Q: What does SevenNet-l3i5 (machine-learned potential) give for Sn$_{7}$C [Pmm2] (-0.75% uniaxial strain parallel to [001])?
A: The volume is 30.0 Å³ per atom.